{"compound": "dried non-crystalline SiO2 featuring exposed, strained Si sites and free OH groups at an areal density of 1.4 nm⁻²", "system": "reaction PH2(tBu) → PH(tBu)* + H* (opening one of the surface's Si-O bonds; PH2(tBu) = (tert-butyl)phosphine), supercell area of 1.45 nm²", "method": "HSE06-D3(BJ)//r²SCAN+rVV10", "remark": "r2SCAN+rVV10 missed its lab check on barriers; one patch of a glass that a learned potential made; the slab has a lower form", "ETS − EIS, with the adsorbed state as initial state (IS) [eV]": 1.20, "transition-state energy relative to the separated reactants [eV]": -0.17}
{"compound": "Si(100)(2×1)-Cl, one Cl atop each dimer atom", "system": "etch step (*Si)SiCl3 + *Si-Cl → *Si-*Si + SiCl4(g), where the two that stay were already bonded before the step (SiCl4 leaving, with a neighbour's Cl; once the site has reacted with 2 HCl), cell area 1.18 nm²", "method": "r²SCAN+rVV10", "remark": "this method missed its lab check on barriers; includes the strain of a crowded layer", "kinetic barrier [eV]": 1.52, "backward barrier from the adsorbed product state [eV]": 0.76}
{"compound": "Si0.5Ge0.5(100)-(2×1), with one H on each dimer atom", "system": "reaction Ge2H6 → GeH2(GeH3)* + H* (opening one of the surface's Si-Ge bonds), 1.22 nm² cell", "method": "rev-vdW-DF2//r²SCAN+rVV10", "remark": "r2SCAN+rVV10 missed its lab check on barriers; one random arrangement of the alloy", "ETS − EIS, with the adsorbed state as initial state (IS) [eV]": 1.82, "transition-state energy relative to the separated reactants [eV]": 1.48}